HSE06 gives the point defect Mn_{Ni} in Heusler Ni2LiGe (1 in every 16 substituted) a spin polarisation in the vicinity of the Fermi level of 23.59 % and a highest spin moment of any atom of 4.234 μB.
r²SCAN predicts that the (110) Pt3Co surface [#47] (thickness t = 6.6 Å) (remark: doubtful) has a spin polarisation in the vicinity of the Fermi level of -55.80 %.
MS-B86bl predicts that the point defect Sn_{Ti} (site 1 of 2) in VTi2HfN4 [#99] (1 in every 8 substituted) has a spin polarisation in the vicinity of the Fermi level of 18.68 %, a total magnetization of the cell of 7.322 μB and a highest spin moment of any atom of 1.757 μB.
HSE06 gives W substituting for In in Ni3In [P63/mmc] (1 in 6) a spin polarisation in the vicinity of the Fermi level of -10.33 %, a total magnetization of the cell of 8.562 μB and a highest spin moment of any atom of 0.716 μB.
AM05 gives the point defect Re_{Ag} in fcc silver (1 in every 27 substituted) a spin polarisation in the vicinity of the Fermi level of -24.63 %.
r²SCAN gives the (111) Ni3Rh surface [#221] (thickness t = 8.2 Å) a spin polarisation in the vicinity of the Fermi level of -78.44 % and a highest spin moment of any atom of 0.946 μB.
r²SCAN predicts that the point defect v_{O}[0] in OsCoAcO6 [#149] (supercell size: 27 atoms) (remark: doubtful: the cells may be in different spin or electronic states, so their differences needn't come from the stated change) has a spin polarisation in the vicinity of the Fermi level of 7.45 % and a total magnetization of the cell of 2.137 μB.
SCAN+rVV10 predicts that a neutral Yb vacancy in YbNi2 [Fd-3m] (24-atom cell) (remark: 4f moments left out) has a spin polarisation in the vicinity of the Fermi level of -14.86 %, a total magnetization of the cell of 2.398 μB and a highest spin moment of any atom of 0.221 μB.
r²SCAN predicts that FeCa6N5 [#193] has a spin polarisation in the vicinity of the Fermi level of 99.75 % and a highest spin moment of any atom of 2.294 μB.
r²SCAN predicts that the (010) Zn6Cu2Mn surface [#12] (thickness t = 3.8 Å) (remark: not the ground state; doubtful) has a spin polarisation in the vicinity of the Fermi level of -19.48 %.
r²SCAN gives the point defect Cr_{V} (8-fold site) in V4MgO10 [#38] (25% Cr doping) a spin polarisation in the vicinity of the Fermi level of 80.98 %, a total magnetization of the cell of 3 μB and a highest spin moment of any atom of 0.975 μB.
r²SCAN gives Fe2YBa3O9 [#164] (remark: doubtful) a spin polarisation in the vicinity of the Fermi level of 79.05 %.